Computed values

We ran PBEsol + Boltzmann transport with a constant mean free path on NiCuSb2 (P-3m1) (r2SCAN structure) (remark: the same calculation in r2SCAN missed its lab check; the mean Hall coefficient's sign depends on the scattering that is assumed) and found that its ordinary Hall coefficient R0 at 295 K in a weak field parallel to a (negative for electron-like carriers) is 0.829 ×10⁻¹⁰ m³/C, its initial slope dρ_H/dB of the ordinary Hall resistivity at 295 K for B ∥ c (negative if electron-like) is 1.25 ×10⁻¹⁰ m³/C and its ordinary ⟨RH⟩ (295 K, B → 0, orientation average) is 0.968 ×10⁻¹⁰ m³/C. When Co3 Ga16 Y4 (P4/mmm, tetragonal) (r2SCAN-relaxed structure) is calculated with LAK + Boltzmann transport with a constant mean free path (remark: the same calculation in r2SCAN missed its lab check; so anisotropic that a polycrystal's value can lie far from the mean), the ordinary Hall coefficient R0 at 295 K in a weak field parallel to a (negative for electron-like carriers) is -19.1 ×10⁻¹⁰ m³/C, the initial slope dρ_H/dB of the ordinary Hall resistivity at 295 K for B ∥ c (negative if electron-like) is 0.181 ×10⁻¹⁰ m³/C and the ordinary ⟨RH⟩ (295 K, B → 0, orientation average) is -12.7 ×10⁻¹⁰ m³/C. When Ni3CdN (Pm-3m) (r2SCAN structure) is calculated with PBEsol + Boltzmann transport with a constant relaxation time (remark: the same calculation in r2SCAN missed its lab check on Hall coefficients for a constant mean free path; the mean Hall coefficient's sign depends on the scattering that is assumed), the normal Hall coefficient at 295 K (low field, negative for n-type conduction) is -1.25 ×10⁻¹⁰ m³/C. When L12 Ni3Sn (Pm-3m, cubic) is calculated with PBEsol + Boltzmann transport with electron-phonon scattering (remark: the same calculation in r2SCAN missed its lab check on Hall coefficients for a constant mean free path), the normal Hall coefficient at 295 K (low field, negative for n-type conduction) is -22.6 ×10⁻¹⁰ m³/C and the phonon-limited μH(295 K) is 69 cm²/(V s). We ran r2SCAN + Boltzmann transport with a constant mean free path on C2 Cl1 La2 (C2/c, monoclinic) (r2SCAN-relaxed structure, b < c < a) (remark: this method missed its lab check; the mean Hall coefficient's sign depends on the scattering that is assumed; so anisotropic that a polycrystal's value can lie far from the mean; numerically unsure, as it hardly conducts in one direction) and found that its ordinary ⟨RH⟩ (295 K, B → 0, orientation average) is 20.6 ×10⁻¹⁰ m³/C. When In8 La2 Rh1 (P4/mmm, tetragonal) (r2SCAN-relaxed structure) is calculated with LAK + Boltzmann transport with a constant mean free path (remark: the same calculation in r2SCAN missed its lab check; so anisotropic that a polycrystal's value can lie far from the mean), the ordinary Hall coefficient R0 at 295 K in a weak field parallel to a (negative for electron-like carriers) is -4.21 ×10⁻¹⁰ m³/C, the initial slope dρ_H/dB of the ordinary Hall resistivity at 295 K for B ∥ c (negative if electron-like) is -4.08 ×10⁻¹⁰ m³/C and the ordinary ⟨RH⟩ (295 K, B → 0, orientation average) is -4.17 ×10⁻¹⁰ m³/C. When Nb3S4 (P63/m) (r2SCAN structure) is calculated with LAK + Boltzmann transport with a constant relaxation time (remark: the same calculation in r2SCAN missed its lab check on Hall coefficients for a constant mean free path; the mean Hall coefficient's sign depends on the scattering that is assumed; so anisotropic that a polycrystal's value can lie far from the mean), the ordinary Hall coefficient R0 at 295 K in a weak field parallel to a (negative for electron-like carriers) is -10.7 ×10⁻¹⁰ m³/C, the initial slope dρ_H/dB of the ordinary Hall resistivity at 295 K for B ∥ c (negative if electron-like) is 9.50 ×10⁻¹⁰ m³/C and the ordinary ⟨RH⟩ (295 K, B → 0, orientation average) is -3.99 ×10⁻¹⁰ m³/C. We ran PBEsol + Boltzmann transport with a constant relaxation time on Ga1 Lu1 Ni1 (Pnma, orthorhombic) (crystal structure from r2SCAN, cell edges b, a, c in order of increasing length) (remark: the same calculation in r2SCAN missed its lab check on Hall coefficients for a constant mean free path; so anisotropic that a polycrystal's value can lie far from the mean) and found that its ordinary Hall coefficient R0 at 295 K in a weak field parallel to a (negative for electron-like carriers) is -0.732 ×10⁻¹⁰ m³/C, its low-field Hall coefficient R0 for H ∥ b at T = 295 K is -3.14 ×10⁻¹⁰ m³/C, its initial slope dρ_H/dB of the ordinary Hall resistivity at 295 K for B ∥ c (negative if electron-like) is -0.421 ×10⁻¹⁰ m³/C and its ordinary ⟨RH⟩ (295 K, B → 0, orientation average) is -1.43 ×10⁻¹⁰ m³/C. When Au2 Na1 (Fd-3m, cubic) (r2SCAN-relaxed structure) is calculated with r2SCAN with spin–orbit coupling + Boltzmann transport with a constant relaxation time (remark: the same calculation in r2SCAN missed its lab check on Hall coefficients for a constant mean free path), the normal Hall coefficient at 295 K (low field, negative for n-type conduction) is -0.573 ×10⁻¹⁰ m³/C. When LaMgGa (P-62m) (r2SCAN structure) is calculated with HSE06 + Boltzmann transport with a constant mean free path (remark: the same calculation in r2SCAN missed its lab check; its Fermi surface is small, so slight doping could change this greatly; so anisotropic that a polycrystal's value can lie far from the mean), the ordinary Hall coefficient R0 at 295 K in a weak field parallel to a (negative for electron-like carriers) is -151 ×10⁻¹⁰ m³/C, the initial slope dρ_H/dB of the ordinary Hall resistivity at 295 K for B ∥ c (negative if electron-like) is 205 ×10⁻¹⁰ m³/C and the ordinary ⟨RH⟩ (295 K, B → 0, orientation average) is -32.6 ×10⁻¹⁰ m³/C. We ran r2SCAN with spin–orbit coupling + Boltzmann transport with a constant relaxation time on Ba2BiSb2 (Immm) (r2SCAN structure, axes a < b < c) (remark: the same calculation in r2SCAN missed its lab check on Hall coefficients for a constant mean free path; without dispersion, so weakly bound layers or chains may lie too far apart; a component's sign depends on the scattering that is assumed; so anisotropic that a polycrystal's value can lie far from the mean) and found that its ordinary Hall coefficient R0 at 295 K in a weak field parallel to a (negative for electron-like carriers) is -8.00 ×10⁻¹⁰ m³/C, its low-field Hall coefficient R0 for H ∥ b at T = 295 K is -13.8 ×10⁻¹⁰ m³/C, its initial slope dρ_H/dB of the ordinary Hall resistivity at 295 K for B ∥ c (negative if electron-like) is 7.46 ×10⁻¹⁰ m³/C and its ordinary ⟨RH⟩ (295 K, B → 0, orientation average) is -4.78 ×10⁻¹⁰ m³/C. When Zr2Ga (I4/mcm) (r2SCAN structure) is calculated with r2SCAN + Boltzmann transport with a constant mean free path (remark: this method missed its lab check), the ordinary Hall coefficient R0 at 295 K in a weak field parallel to a (negative for electron-like carriers) is 0.793 ×10⁻¹⁰ m³/C, the initial slope dρ_H/dB of the ordinary Hall resistivity at 295 K for B ∥ c (negative if electron-like) is 3.52 ×10⁻¹⁰ m³/C and the ordinary ⟨RH⟩ (295 K, B → 0, orientation average) is 1.70 ×10⁻¹⁰ m³/C.